With r²SCAN, we obtain for the oxygen interstitial in Nb5Ge3B (P6_3/mcm) an interstitial oxygen binding energy of 0.52 eV, a lattice volume expansion due to a single oxygen interstitial of 11.4 Å3 and a change in total magnetic moment of the cell on adding one O atom of 0.00 μ_B. With r2SCAN+rVV10, we obtain for VO(AsO4)·3H2O (P-4) a net spin moment of 0.00 Bohr magnetons per atom. With DD-r2SCANH with spin-orbit coupling, we obtain for NaLaSe2 (C2/m) a DD-r²SCANH direct–fundamental gap difference Eg,dir − Eg of 0.04 eV. Calculations on ScTiTaOs4Al (P4/mmm) with GGA-PBEsol yield a rigidity modulus of 123 GPa and a Young's modulus of 317 GPa. Calculations on RbNa2Th6Mg8P8N6H (R3m) with r2SCAN+rVV10 yield a mass per unit volume of 5.29 g/cm3, a formation energy ΔEcp relative to the most competing phases of 7 meV/atom and a cohesive energy of 4.88 eV per atom. With r²SCAN, we obtain for PbY2O5 (Pnma) a rigidity modulus of 64 GPa and a Young's modulus of 168 GPa. With r²SCAN, we obtain for YNi4Ga (Cmmm) a mass per unit volume of 7.90 g/cm3, a formation energy ΔEcp relative to the most competing phases of -28 meV/atom, a cohesive energy of 4.73 eV per atom and a density of states at the Fermi level of 0.47 per eV per atom. Calculations on Cd3Sb2I6 (P-3m1) with r2SCAN+rVV10 yield a bulk modulus K of 19 GPa. Calculations on the (001) surface of CdZnTe2 (P-4m2) with r2SCAN+rVV10 yield a surface energy σ of 0.47 J/m². Calculations on Sc6Hf2N7 (P3m1) with r²SCAN (remark: the magnetic order is undecided) yield a net spin moment of 0.04 Bohr magnetons per atom. With r²SCAN, we obtain for Ti8Ta17W7 (Fm-3m) an E_form of 0.01 eV per atom. Calculations on BiAlF6 (R-3) with r²SCAN yield a rigidity modulus of 24 GPa and a Young's modulus of 52 GPa. Calculations on a neutral vacant mercury site in HgMnTe2 (P-4m2) with r2SCAN+rVV10 yield a total magnetic moment change ΔM upon vacancy formation of 1.84 μ_B. Calculations on ScGe (scandium monogermanide) (Cmcm) with r²SCAN yield an average volume per atom of 20.3 Å^3/atom. With HSE06+D3, we obtain for Ge7Se12Cl4 (P-4) an E_form of -0.47 eV per atom. Calculations on the (0001) face of Zr2PbN (P6_3/mmc) with r²SCAN yield a work function φ of 4.67 eV. Calculations on Ag16ZnIn15Se16S15At (P1) with HSEsol yield a mass per unit volume of 5.55 g/cm3 and a formation energy ΔEcp relative to the most competing phases of 18 meV/atom. Calculations on InAl4N5 (P2_1) with r²SCAN yield a rigidity modulus of 114 GPa and a Young's modulus of 287 GPa. With r2SCAN, with the LDA for the positron, we obtain for MoIr2 (Pnma) (vacancy: Ir1) a perfect-crystal positron annihilation lifetime of 96 ps. Calculations on Ca4ZnSi3 (Imm2) with r²SCAN yield an average volume per atom of 24.4 Å^3/atom. With r²SCAN, we obtain for the (105) face of In8Ga3AlAs12 (I-4) a surface energy σ of 0.71 J/m². With r²SCAN, we obtain for CuNi2Se6 (Pnnm) an average volume per atom of 18.9 Å^3/atom. Calculations on Ca2HfTiO6 (P2_1/m) with HSE yield a calculated band gap of 4.53 eV. With r²SCAN, we obtain for Y9N11 (P4/mmm) a calculated min. direct gap of 0.56 eV and a calculated band gap with SOC of 0.17 eV.